Calculated properties

| Compound | Symmetry | Case | Theory | Remark | Result |
|---|---|---|---|---|---|
| cubic Nb4Co3IrPb4 | P-43m | - | SevenNet-0 (machine-learned potential) | - | bulk modulus 139 GPa |
| tetragonal BaSr2Sc2O6 | I4/mmm | Bi-on-Sr substitution, on 1 of 6 sublattice sites | PET-OMat-S+D3(BJ) (machine-learned potential) | - | substitution energy 4.79 eV |
| W2P3 | C2/m | Se substituting for P (site 1 of 3), 1 in 18 | r2SCAN+SOC | doubtful: it includes the strain energy of another functional's geometry | substitution energy 0.40 eV |
| orthorhombic TiNb2Ge6 | C222 | neutral Ge vacancy (next to 5 Ge, 2 Nb and 3 Ti), 36-site supercell | LDA | - | density of states within about 0.4 eV of the Fermi level 0.405 states/eV per atom |
| orthorhombic WVO4 | Pbcn | - | PBEsol | not the ground state | net magnetic moment 0.23 μB per atom |
| rhombohedral Sr2Ir3Rh | R-3m | - | r²SCAN | - | lattice constant a 5.384 Å; lattice constant c 13.61 Å |
| rhombohedral NiGaSnSiO6 | R3 | - | HSE06 | doubtful: the run may have ended in a false, metastable or unconverged electronic or spin state | net magnetic moment 0.14 μB per atom |
| monoclinic Ca2Bi3 | C2/m | - | HSE06 | doubtful: it includes the strain energy of another functional's geometry | formation energy -0.68 eV per atom |
| (10-10)-oriented hexagonal Ca2Cu3Zn surface | P63/mmc | 4.6 Å thick | PBEsol | - | surface energy 0.78 J/m² |
| (001)-oriented monoclinic RuIr3Co surface | C2/m | 10.1 Å thick | PBEsol+DMFT | - | computed band gap 0.00 eV |
| D022 TiAl3 | I4/mmm | Pt substituting for Al (site 2 of 2), 1 in 27 | PET-MAD-S 1.6 (machine-learned potential) | - | substitution energy -1.17 eV |
| Mg2YAs2 | - | film, in (11-20) orientation,, film thickness ~11 Å, plane indexed on the ordered lattice, Cd replacing the outermost Mg atoms | PBEsol | - | work function 4.06 eV |
| hexagonal Y6NiIn2 | P-62m | Zr-on-Y substitution (14-fold site), on 1 of 18 sublattice sites | PBEsol | - | density of states within about 0.4 eV of the Fermi level 1.270 states/eV per atom |
| (110)-oriented cubic CaZn surface | Pm-3m | 15.3 Å thick | HSE06 | doubtful: it includes the strain energy of another functional's geometry | surface energy 0.70 J/m² |
| orthorhombic Ba2Au3AgGa4 | C222 | Cs-on-Ba substitution, on 1 of 6 sublattice sites | PBEsol | - | substitution energy 2.16 eV |
| tetragonal TiMoPd | P4/nmm | - | r2SCAN+SOC | - | computed band gap 0.00 eV |
| monoclinic KHBrI | Pm | Cl-on-I substitution, on 1 of 8 sublattice sites | r²SCAN | - | substitution energy -0.79 eV |
| (101)-oriented tetragonal SrMnSb2 surface | P4/nmm | 8.1 Å thick | PBEsol | not the ground state | work function 3.66 eV |
| ZnSiN2 | I-42d | - | PBEsol | doubtful: it relaxed to a cell whose proportions differ from the given one's by over 8% | volume 10.2 Å³ per atom |
| MgZrZn2 | - | (110) film, about 9 Å thick, with Li for the outermost Mg | HISS | - | work function 3.82 eV |
| (100)-oriented tetragonal Li2MgTiO4 surface | I-4m2 | 10.1 Å thick | r2SCAN+D3(BJ)-ATM | - | ionization potential 5.90 eV |
| (100)-oriented tetragonal Sc4SbTe3 surface | I4/mmm | 11.6 Å thick | HISS | - | computed band gap 0.00 eV |
| In2GaAl3P6 | P3m1 | neutral In vacancy (site 2 of 2), 36-atom cell | PBEsol+SOC | doubtful | computed widest gap near the Fermi level 0.395 eV |
| trigonal YHf2N3 | P-3m1 | - | r2SCAN+SOC | - | volume 12.4 Å³ per atom |